Calculated properties

G0W0@ωB97X-D3(BJ)//ωB97X-D3(BJ) predicts that gaseous MnF (name: manganese monofluoride) (remark: not checked against measurements) has an IE of occupied level 1, numbered from the top with degenerate levels merged of 8.1 eV, an IE of occupied level 2, numbered from the top with degenerate levels merged of 12.1 eV, an IE of occupied level 3, numbered from the top with degenerate levels merged of 12.3 eV, an IE of occupied level 4, numbered from the top with degenerate levels merged of 13.0 eV, an IE of occupied level 5, numbered from the top with degenerate levels merged of 13.8 eV and an IE of occupied level 6, numbered from the top with degenerate levels merged of 14.1 eV.
G0W0@ωB97X-D3(BJ)//ωB97X-D3(BJ) predicts that gaseous ScCp2H (name: bis(cyclopentadienyl)hydridoscandium) (remark: not checked against measurements) has an IE of occupied level 1, numbered from the top with degenerate levels merged of 8.6 eV, an IE of occupied level 2, numbered from the top with degenerate levels merged of 8.6 eV, an IE of occupied level 3, numbered from the top with degenerate levels merged of 9.0 eV, an IE of occupied level 4, numbered from the top with degenerate levels merged of 9.1 eV, an IE of occupied level 5, numbered from the top with degenerate levels merged of 9.2 eV and an IE of occupied level 6, numbered from the top with degenerate levels merged of 12.8 eV.
G0W0@ωB97X-D3(BJ)//ωB97X-D3(BJ) predicts that gaseous GeMe (name: methylgermanium) (remark: not checked against measurements) has an IE of occupied level 1, numbered from the top with degenerate levels merged of 7.1 eV, an IE of occupied level 2, numbered from the top with degenerate levels merged of 9.4 eV, an IE of occupied level 3, numbered from the top with degenerate levels merged of 9.8 eV, an IE of occupied level 4, numbered from the top with degenerate levels merged of 14.2 eV, an IE of occupied level 5, numbered from the top with degenerate levels merged of 15.0 eV and an IE of occupied level 6, numbered from the top with degenerate levels merged of 15.8 eV.
G0W0@ωB97X-D3(BJ)//ωB97X-D3(BJ) gives gaseous AlMe(OMe)2 (name: dimethoxo(methyl)aluminium) an IE of occupied level 1, numbered from the top with degenerate levels merged of 10.5 eV.
G0W0@ωB97X-D3(BJ)//ωB97X-D3(BJ) gives gaseous MoCpH(CO) (name: carbonyl(cyclopentadienyl)hydridomolybdenum) (remark: not checked against measurements) an IE of occupied level 1, numbered from the top with degenerate levels merged of 6.8 eV, an IE of occupied level 2, numbered from the top with degenerate levels merged of 7.1 eV, an IE of occupied level 3, numbered from the top with degenerate levels merged of 9.7 eV, an IE of occupied level 4, numbered from the top with degenerate levels merged of 10.2 eV, an IE of occupied level 5, numbered from the top with degenerate levels merged of 12.9 eV and an IE of occupied level 6, numbered from the top with degenerate levels merged of 13.5 eV.
G0W0@ωB97X-D3(BJ)//ωB97X-D3(BJ) gives gaseous GaH2I (name: dihydridoiodogallium) an IE of occupied level 1, numbered from the top with degenerate levels merged of 9.7 eV.
G0W0@ωB97X-D3(BJ)//ωB97X-D3(BJ) gives gaseous [InF3]2 (name: indium trifluoride dimer) an IE of occupied level 1, numbered from the top with degenerate levels merged of 14.6 eV.
G0W0@ωB97X-D3(BJ)//ωB97X-D3(BJ) predicts that gaseous GeCl(NH2) (name: amidochlorogermanium) has an IE of occupied level 1, numbered from the top with degenerate levels merged of 10.0 eV, an IE of occupied level 2, numbered from the top with degenerate levels merged of 10.5 eV, an IE of occupied level 3, numbered from the top with degenerate levels merged of 11.5 eV, an IE of occupied level 4, numbered from the top with degenerate levels merged of 11.8 eV, an IE of occupied level 5, numbered from the top with degenerate levels merged of 13.3 eV and an IE of occupied level 6, numbered from the top with degenerate levels merged of 17.2 eV.
G0W0@ωB97X-D3(BJ)//ωB97X-D3(BJ) gives gaseous borazine an IE of occupied level 1, numbered from the top with degenerate levels merged of 10.5 eV, an IE of occupied level 2, numbered from the top with degenerate levels merged of 12.1 eV, an IE of occupied level 3, numbered from the top with degenerate levels merged of 13.0 eV, an IE of occupied level 4, numbered from the top with degenerate levels merged of 14.2 eV, an IE of occupied level 5, numbered from the top with degenerate levels merged of 15.2 eV and an IE of occupied level 6, numbered from the top with degenerate levels merged of 18.0 eV.
G0W0@ωB97X-D3(BJ)//ωB97X-D3(BJ) predicts that gaseous HfOBr (name: bromooxohafnium) (remark: not checked against measurements) has an IE of occupied level 1, numbered from the top with degenerate levels merged of 7.9 eV, an IE of occupied level 2, numbered from the top with degenerate levels merged of 10.7 eV, an IE of occupied level 3, numbered from the top with degenerate levels merged of 11.1 eV, an IE of occupied level 4, numbered from the top with degenerate levels merged of 11.6 eV, an IE of occupied level 5, numbered from the top with degenerate levels merged of 11.7 eV and an IE of occupied level 6, numbered from the top with degenerate levels merged of 12.4 eV.
G0W0@ωB97X-D3(BJ)//ωB97X-D3(BJ) gives gaseous Zn(O2CH)2 (name: bis(formato)zinc) an IE of occupied level 1, numbered from the top with degenerate levels merged of 11.7 eV.
G0W0@ωB97X-D3(BJ)//ωB97X-D3(BJ) gives gaseous GaMe(NCO) (name: (isocyanato)(methyl)gallium) (remark: not checked against measurements) an IE of occupied level 1, numbered from the top with degenerate levels merged of 8.1 eV, an IE of occupied level 2, numbered from the top with degenerate levels merged of 10.9 eV, an IE of occupied level 3, numbered from the top with degenerate levels merged of 11.3 eV, an IE of occupied level 4, numbered from the top with degenerate levels merged of 11.7 eV, an IE of occupied level 5, numbered from the top with degenerate levels merged of 12.5 eV and an IE of occupied level 6, numbered from the top with degenerate levels merged of 14.7 eV.
G0W0@ωB97X-D3(BJ)//ωB97X-D3(BJ) predicts that gaseous GeMe3(NH2) (name: aminotrimethylgermane) has an IE of occupied level 1, numbered from the top with degenerate levels merged of 9.3 eV, an IE of occupied level 2, numbered from the top with degenerate levels merged of 10.7 eV, an IE of occupied level 3, numbered from the top with degenerate levels merged of 10.9 eV, an IE of occupied level 4, numbered from the top with degenerate levels merged of 12.3 eV, an IE of occupied level 5, numbered from the top with degenerate levels merged of 13.8 eV and an IE of occupied level 6, numbered from the top with degenerate levels merged of 14.3 eV.
G0W0@ωB97X-D3(BJ)//ωB97X-D3(BJ) gives gaseous HSCH2CH2SH (name: 1,2-ethanedithiol) an IE of occupied level 1, numbered from the top with degenerate levels merged of 9.4 eV, an IE of occupied level 2, numbered from the top with degenerate levels merged of 9.7 eV, an IE of occupied level 3, numbered from the top with degenerate levels merged of 12.0 eV, an IE of occupied level 4, numbered from the top with degenerate levels merged of 13.1 eV, an IE of occupied level 5, numbered from the top with degenerate levels merged of 14.2 eV and an IE of occupied level 6, numbered from the top with degenerate levels merged of 14.7 eV.
G0W0@ωB97X-D3(BJ)//ωB97X-D3(BJ) gives gaseous Ru(allyl)I(CO)3 (name: (allyl)tricarbonyliodoruthenium) (remark: not checked against measurements) an IE of occupied level 1, numbered from the top with degenerate levels merged of 8.5 eV, an IE of occupied level 2, numbered from the top with degenerate levels merged of 9.5 eV, an IE of occupied level 3, numbered from the top with degenerate levels merged of 9.8 eV, an IE of occupied level 4, numbered from the top with degenerate levels merged of 9.8 eV, an IE of occupied level 5, numbered from the top with degenerate levels merged of 10.5 eV and an IE of occupied level 6, numbered from the top with degenerate levels merged of 12.0 eV.
G0W0@ωB97X-D3(BJ)//ωB97X-D3(BJ) predicts that gaseous NH2 (name: amino radical) (remark: not checked against measurements) has an IE of occupied level 1, numbered from the top with degenerate levels merged of 12.1 eV, an IE of occupied level 2, numbered from the top with degenerate levels merged of 12.6 eV, an IE of occupied level 3, numbered from the top with degenerate levels merged of 13.0 eV, an IE of occupied level 4, numbered from the top with degenerate levels merged of 16.7 eV, an IE of occupied level 5, numbered from the top with degenerate levels merged of 17.2 eV and an IE of occupied level 6, numbered from the top with degenerate levels merged of 26.5 eV.